DFT results

Task: estimate the PBEsol+D3(BJ) result for RbMg4As3 in P4/mmm.
Answer: calculated VBM–CBM gap 1.06 eV

Q: What does MEAM (force field) give for MoPd8 in I4/mmm (-0.75% biaxial strain in the (001) plane)?
A: The total energy per atom referenced to zero strain is 0.870 meV per atom and the mean biaxial stress (tension positive) is -1.273 GPa.